- bare Rh(111), surface Rh atom (bonded to 9 Rh, and to Cl of the adsorbate; 0.1 Å above the adsorbate-free surface's top heavy atom) beside intact adsorbed PCl3, coverage 1.01 per nm²: r2SCAN ΔSCF on r2SCAN+rVV10 geometries (remark: its lab check passed, but had no case like this; at best metastable, as a reacted form is lower) BE(Rh 3d5/2) relative to the Fermi edge with single-line experimental calibration 306.92 eV, Rh 3d5/2 core-level shift with respect to the substrate line -0.30 eV, initial-state Rh 3d5/2 chemical shift referenced to the substrate signal -0.37 eV, screening component of the substrate-referenced rhodium 3d5/2 binding-energy shift 0.07 eV
- clean m-HfO₂(-111), ligand transfer O* + Hacnac → O-H* + acnac* (acnac = 4-iminopent-2-en-2-olate), which hands acnac to a top Hf atom (originally bonded to 6 O), simulation cell with a 1.31 nm² cross-section parallel to the surface: RPBE//r2SCAN+rVV10 (remark: not checked against measurements; the barrier may be largely the molecule's release from another site) reaction barrier with respect to the adsorbed reactant 0.52 eV, saddle-point energy relative to the separated reactants 0.15 eV, activation energy of the reverse reaction 0.31 eV
- In₂O₃ etching in water (cluster In(OH)₂(H₂O)-OIn(OH)₂(H₂O), In-O bond broken by 2 HF), 3 additional H2O treated explicitly, pre-associated etchant at 1 mol dm⁻³, initial addition of the new group to the metal as an alternative to the lowest route found: LC-ωPBE-D3(BJ)/SMD//B3LYP-D4 (remark: this method missed its lab check; the metal has fewer neighbors than in many solids, so may react far more easily than its film; the metal may hold too few waters; ωB97M-V's barriers on metals are below measured ones; forms with a further bridge, which can be much lower, were left out) maximum Gibbs energy rise from the reactants or any minimum to a later transition state at 25 °C 50.3 kJ/mol
- cubic ZnS (F-43m) with Al on 1.56% of the Zn sites (4.0×10²⁰ cm⁻³), periodic array of neutral dopants, at the undoped r2SCAN lattice, no spin-orbit coupling: TASK on r2SCAN geometries (remark: the same calculation in HSE06 missed its lab check) Burstein–Moss shift of the undoped host at the same electron concentration in the rigid-band approximation 0.703 eV, Drude effective mass of the dopant-free host with as many conduction electrons, modelled with rigid bands 0.399 mₑ, unscreened ħω_p (undoped host, rigid bands, same electron concentration) 1.17 eV
- oxygen vacancy near the interface between amorphous Al₂O₃ and ZnO(11-20), in a-Al₂O₃, 2.1 Å from interface 1, site bonded to 3 Al, E_F at the ZnO VBM, referenced to molecular O₂: HISS (remark: one site in one model; not converged with the cell's size; a lower structure may be missing; not checked against measurements) formation energy, charge state +2 -2.19 eV
- indium(III) phosphide, (Cd_In + P_In) complex, charge -1, C1 symmetry, local vibrational mode: the 6th highest of 10, mostly of atoms other than the defect's P, in a phonon gap: r²SCAN proportion of the vibrational mode's kinetic energy localised on one phosphorus atom 2.28 Å from the defect's phosphorus 0.51, proportion of the vibrational mode's kinetic energy localised on one phosphorus atom 2.26 Å from the defect's phosphorus 0.18, kinetic energy distribution (KED) fraction for the P atom in the defect 0.06, proportion of the vibrational mode's kinetic energy localised on one phosphorus atom 2.23 Å from the defect's phosphorus 0.05, kinetic energy fraction of the mode localized on a P atom near the defect 0.03
- F-terminated m-ZrO₂(-111) (18.0 F nm⁻²), reaction Zr* + F* + CF3COOH(g) → Zr(CF3COO)* + HF(g) at a top Zr atom (originally bonded to 6 F; already out on the surface, 6.4 Å from its lattice site), rebuilt surface geometry, in-plane cell area 1.33 nm²: ωB97M-V//r2SCAN+rVV10 (remark: not checked against measurements; a state may be metastable; the surface has many rebuilt forms, and lower ones may exist; the surface is metastable, as it has a lower form) reaction energy of the ligand's uptake -0.41 eV
- hydrolysis of the Si–C bond of Si(OH)₃-CH₃ (a low-k organosilicate cluster model) in aqueous solution, neat H₂O, direct path not via an adduct, 2 added explicit H₂O: ωB97M-V/SMD//B3LYP-D4 (remark: this method missed its lab check) ΔG of the reactant complex vs. separated reactants (25 °C) 13.6 kJ/mol, Gibbs energy of the transition state relative to the separated reactants (Si-O forms, Si-C breaks and 3 H transfers, 25 °C) 216.3 kJ/mol, Gibbs free energy change from the separated reactants to the product complex at 25 °C -75.2 kJ/mol
- Ga₂O₃ (amorphous), O atom (bonded to 3 Ga; to 2 Ga without the defect; 3.79 Å from the defect) at an O vacancy holding one H (charge +1; as H on metal; the missing O was bonded to 3 Ga; nearest metals Ga at 1.8 Å, Ga at 2.1 Å, Ga at 2.4 Å, Ga at 3.2 Å and Ga at 3.5 Å): HSE06 on r2SCAN geometries (remark: such values missed their lab check; a learned potential made the glass) C_Q (e²qQ/h) of ¹⁷O 5.87 MHz
- molybdenum (No. 229), foreign Ga atom on the (110) crystal face, (5 4 -1) vicinal slab, no reconstruction, steps ∥ [1-11], terraces 11.5 Å across, 1 Ga/8.1 Å of step, Ga-for-Mo substitution in the surface layer at mid-terrace: GGA-PBEsol Δz above the unrelaxed top layer of the terrace 0.17 Å, minimum Ga-Mo distance 2.75 Å
- hydrogen-terminated germanium (111) with one Ge-H bond per top-layer atom, etch step (*Ge)GeHCl2 → *GeH + GeCl2(g) (GeCl2 leaving), computational cell spanning 1.25 nm² in the surface plane: HSE06-D3(BJ)//r2SCAN+rVV10 (remark: its k-points omit Γ, so the gap may be too wide) lowest unoccupied energy level of the slab relative to vacuum after the reaction step and removal of any gaseous product -3.05 eV
- single C atom inserted into amorphous Ru₇₂B₂₈, one supercell, lowest-energy site, neighbors Ru 2.01, Ru 2.02, Ru 2.04, Ru 2.08, Ru 2.09, Ru 2.28 Å: r²SCAN (remark: a learned potential made the glass) C vib. freq. (lowest of 3, fixed host) 452 1/cm, C vibrational frequency (host atoms fixed, middle of three modes) 502 1/cm, wavenumber of the highest of three localised carbon modes in a rigid host 653 1/cm